Calculated properties

| Crystal | Symmetry | System | Method | Remark | Result |
|---|---|---|---|---|---|
| reaction H2* → 2 H* on Mo(110) precovered with 1.7 PhMe per nm² | - | simulation cell of 1.75 nm² in the surface plane | optB88-vdW//rev-vdW-DF2 | the same calculation in rev-vdW-DF2 missed its lab check on clean surfaces' barriers; the search may have missed a lower arrangement of the layer | activation barrier relative to the adsorbed reactant 0.04 eV; reverse reaction barrier with respect to separately adsorbed products 1.11 eV; transition-state energy relative to the gas-phase reactant -0.26 eV |
| W | Im-3m, no. 229 | ordered alloy with Li on 1 of 16 W sites, neutral W15Li supercell, space group Pm-3m, uniaxial tension along [100], transverse stresses relaxed | PBEsol | - | true stress at 1% tensile strain 3.69 GPa; true stress at 2.5% tensile strain 8.70 GPa; true stress at 5% tensile strain 15.8 GPa; true stress at 7.5% tensile strain 21.1 GPa; true stress at 10% tensile strain 24.4 GPa; true stress at 12.5% tensile strain 26.1 GPa |
| TiAl3 | I4/mmm, no. 139 | vacancy-assisted potassium migration, on the Al sublattice, in a pair with one Al vacancy | PBEsol on r2SCAN geometries | the same calculation in r2SCAN missed its lab check | activation energy of diffusion at a fixed vacancy concentration 0.79 eV |
| bromine-doped 2H-MoSe2 (P63/mmc) at a doping level of 6.7×10²⁰ atoms/cm³ (2.08% Se-site substitution) | - | bulk layered material, ordered neutral dopants, lattice constants fixed at pristine r2SCAN+rVV10 values, SOC neglected | r2SCAN on r2SCAN+rVV10 geometries | the same calculation in HSE06 missed its lab check | computed doping-induced change in the separation of the host-like conduction and valence band edges -0.043 eV |
| oxygen vacancy near the interface between HfO2 and In-terminated InP(001) | - | 3.3 Å into the amorphous HfO2 from interface 1, the upper cation-terminated (001) face of InP against HfO2, at a site bonded to 4 Hf, Fermi level at the VBM of InP, against O2 molecules | HSE06 | one site in one model; not converged with the cell's size; a lower structure may be missing; not checked against measurements | E_form(q = +2) -0.63 eV |
| monoclinic HfO2 | P2_1/c, no. 14 | substitutional technetium impurity at the hafnium site, charge -2, spin 1/2, about C1 symmetry, nucleus: O with 3 Hf at 2.08 to 2.12 Å, 2.66 Å from the atom with the most spin | HSE06 | - | principal component of A(¹⁷O) with the smallest absolute value -27.5 MHz; ¹⁷O A-tensor eigenvalue of intermediate magnitude -27.6 MHz; ¹⁷O HFC principal value A_ii (greatest in magnitude) -44.5 MHz; core-polarization contribution to the ¹⁷O isotropic hyperfine coupling constant 3.94 MHz |
| ordered Mg0.125Zn0.875Se | F-43m, no. 216 | substitutional chromium impurity at the zinc site, atomically ordered alloy, substitution at the 4b Wyckoff site, 4 neighbouring Se atoms, average site–Se distance 2.47 Å | r2SCAN | - | number of unpaired electrons in the +2 charge state 2; number of unpaired electrons in the +1 charge state 3; number of unpaired electrons in the 0 charge state 4; number of unpaired electrons in the -1 charge state 5; m_loc(Cr), q = +2, PAW-sphere projection 2.52 μB; m_loc(Cr), q = +1, PAW-sphere projection 2.95 μB |
| pristine p(2×2)-reconstructed Si(100) with buckled dimers | - | C atom (in C9H17HfN2; bonded to H, 2 C and Hf; one of 5 alike) of the adsorbed product of the step HfCp(NMe2)3 → Hf(C5H5)(NMe2)2* + NMe2*, at a coverage of 0.85/nm² | HSE06 ΔSCF on r2SCAN+rVV10 geometries | not checked against measurements; the product may have lower forms | C 1s chemical shift ΔE_b against C with H, 2 C and Hf neighbours in HfCp(NMe2)3 vapour 0.19 eV |
| (2×2)-O_fcc/Ir(111) at θ_O = 0.25 | - | Cl atom (bonded to In, and to Ir of the surface; one of 2 alike) of intact adsorbed InCl3, at a coverage of 0.98/nm² | PBEsol ΔSCF on r2SCAN+rVV10 geometries | its lab check passed, but had no case like this; partly dissociated, with a bond stretched by over 18% | BE(Cl 2p3/2) relative to the Fermi edge with single-line experimental calibration 197.59 eV |
| the reaction CH2F2* → CHF2* + H* on Rh(100) | - | - | harmonic transition-state theory on RPBE//rev-vdW-DF2 | - | log10 of the reverse reaction rate per site in s⁻¹ at unit coverages and 300 °C 6.3; log10 of the reactive sticking coefficient at 300 °C -9.8 |
| amorphous oxide of In and Ga in the atomic ratio 1:5 | - | O atom (bonded to 1 In and 2 Ga; 3.07 Å from the defect) at an O vacancy with two H 4.2 and 7.2 Å away (charge +2; as one H on metal and a hydroxyl; the missing O was bonded to 3 Ga; the metals nearest to the vacant site are Ga at 1.9 Å, Ga at 2.2 Å, Ga at 2.3 Å, Ga at 3.0 Å and Ga at 3.0 Å) | LAK on r2SCAN geometries | such values missed their lab check; a learned potential made the glass | ¹⁷O quadrupolar coupling constant C_Q 5.12 MHz |
| one Cl atom on free-standing pristine monolayer 1H-WSe2 | - | - | transition-state theory on r2SCAN+rVV10 | not checked against measurements; bonds of the sheet break open; new bonds form within the sheet; the atom probably desorbs more easily than it passes; rough, by a factor of ten or more; no tunnelling | log_10[k(25 °C)/s⁻¹] for crossing the sheet-penetration barrier from the site where it lands -102.0; base-10 logarithm of the rate prefactor in s⁻¹ for passing through the sheet from the landing position, T = 25 °C 11.1; log_10[k(400 °C)/s⁻¹] for crossing the sheet-penetration barrier from the site where it lands -38.9; base-10 logarithm of the rate prefactor in s⁻¹ for passing through the sheet from the landing position, T = 400 °C 11.2 |
| aqueous cleavage of the Sn-O bond of Sn(CH3)2(OH)-OSn(OH)2CH3 (a cluster model of a tin-oxo resist) by HF with H3O⁺ | - | 3 extra explicit H2O, [preassociated etchant] = 1 M, via initial coordination of the entering group to the metal | B3LYP-D4/C-PCM | this method missed its lab check; a lower path may exist; the metal has fewer neighbors than in many solids, so may react far more easily than its film; the metal may hold too few waters; ωB97M-V's barriers on metals are below measured ones; forms with a further bridge, which can be much lower, were left out | ΔG(lower → upper point) at T = 25 °C using the barrier-determining pair from ωB97M-V 49.9 kJ mol⁻¹ |
| Mg-Ti co-doped wurtzite GaN with 16.7% Mg and 16.7% Ti on the cation sites | - | biaxially strained (+2%) (0001) film, single Ga32Mg8Ti8N48 SQS, coherent polarization reversal through the layered hexagonal phase | PBEsol | not checked against measurements | energy barrier for polarization reversal 250.0 meV per formula unit; ΔE between final and initial polarization states, E_final − E_initial, with dopants kept on their original sites 0.7 meV per formula unit; ½ΔP on switching, c-axis component 118.6 μC/cm² |
| hydroxylated monoclinic ZrO2(-111) surface (4.5 bridging OH/nm²) | - | surface O atom (bonded to H and Zr, and to Hf of the adsorbate; 0.3 Å above the adsorbate-free surface's top heavy atom) beside intact adsorbed Hf(NEtMe)4, at a coverage of 0.75/nm² | r2SCAN+rVV10 | at best metastable, as a reacted form is lower; a bond of the surface opens | bond distance R(O–H) 0.96 Å; bond distance R(O–Zr) 2.15 Å; O–Hf bond length to the adsorbate 2.17 Å |
| a-InGaZnO4 (6.9 OH/nm²) | - | band of the antisymmetric Zn-O stretch of O bonded to Al and two Zn (mixed with the skeletal bend at Al bonded to two Cl and two O; one mode per cell) at the reacting site before the step O-H* + O-AlCl2* → (O)2AlCl* + HCl (earlier: AlCl3 monomer binds at O-H and loses Cl as HCl), lateral cell size 1.2 nm² | PBEsol | not checked against measurements; one small patch, and a learned potential made the glass; other bonds also changed, which the equation doesn't show; rough, from few k-points | in-plane IR intensity per cell (x + y) 69 km/mol |
| MoSi2 | I4/mmm | interstitial S, under 1 bar of S2, if no compound forms | r2SCAN | not checked against measurements | base-10 logarithm of the solid solubility of sulfur at 100 °C in atoms per matrix atom -84.9; base-10 logarithm of the solid solubility of sulfur at 400 °C in atoms per matrix atom -49.2; base-10 logarithm of the solid solubility of sulfur at 800 °C in atoms per matrix atom -32.6 |
| 4H-SiC | P63mc | N on C's site next to S on C's site, 4H polytype, charge 0, spin 1/2, on the hexagonal site of C and the quasi-cubic site of C, about Cs symmetry, nucleus: C with 4 Si at 1.88 to 1.89 Å, 3.56 Å from the atom with the most spin, mean of 2 alike | r2SCAN on HSE06 geometries | probably depends on the cell's size | net unpaired spin inside the atomic Voronoi polyhedron 0.006 electrons |
| wurtzite BeO with 50% Zn on the cation sublattice | - | zero external stress, single Be24Zn24O48 SQS cell, concerted ferroelectric switching via layered hexagonal geometry | r2SCAN | not checked against measurements | energy barrier for polarization reversal 235.7 meV per formula unit; ΔE between final and initial polarization states, E_final − E_initial, with dopants kept on their original sites 10.6 meV per formula unit |
| β-Si3N4(0001) terminated with 6.0 NH2 and 6.0 NH groups per nm² | - | reaction N-H* + V(NMe2)4 → N-V(NMe2)3* + HNMe2 (first ligand exchange), 1.50 nm² slab cell | r2SCAN+rVV10 | - | q_B(reacting H, TS) 0.48 e; q_B(reacting V, TS) 1.91 e |
| LaF3 (0001) | - | reaction La(PEt3)* + 3 F* → La vacancy + LaF3(PEt3)(g) at a top La atom (originally bonded to 9 F), lateral cell area of 1.33 nm² | r2SCAN+rVV10 | not checked against measurements | desorption energy (E_des) of the etch product 6.44 eV |
| cleavage of the Ge-H bond of GeH2(SiH3)-H (a cluster model of SiGe) by HF with H3O⁺ in aqueous solution | - | direct reaction with 1 M pre-associated etchant without forming an adduct, 3 extra explicit solvent waters | ωB97M-V/SMD//B3LYP-D4 | this method missed its lab check; ωB97M-V's barriers for Ge and SiGe are far above those from measured etch rates | overall free-energy barrier ΔG‡ (25 °C, largest climb from the reactants or any earlier minimum) 135.1 kJ mol⁻¹; log10 of the Eyring rate constant per bond (s⁻¹) at 25 °C and 1 M preassociated etchant -10.9 |
| amorphous oxide of In and Ga in the atomic ratio 1:2 | - | Ga atom (bonded to 5 O; to 6 O without the defect; 3.88 Å from the defect) at an O vacancy (charge +2; the missing O was bonded to 2 In and 1 Ga; nearest metals In at 1.6 Å, Ga at 2.6 Å, In at 2.6 Å, Ga at 3.1 Å and Ga at 3.6 Å) | r2SCAN | such values missed their lab check; a learned potential made the glass; includes a lasting rearrangement of the glass | gallium-71 quadrupolar coupling C_Q 10.0 MHz; EFG asymmetry parameter η 0.85 |
| wurtzite GaN | - | substitutional tin impurity at the gallium site adjacent to interstitial hydrogen, total spin moment of 0 μB in the +2 charge state and 1 μB in the +1 charge state, with a metastable structure in the +2 charge state | HISS + one-dimensional multiphonon theory with HSE06 coupling | one charge is never the lowest (negative U); the pair isn't bound at some charges; one vibration describes it poorly; from an extrapolated curve; other routes probably dominate; such values missed their lab check badly, and real capture can be far faster | direct multiphonon electron capture cross-section at room temperature, charge state +2 3.3e-14 cm² |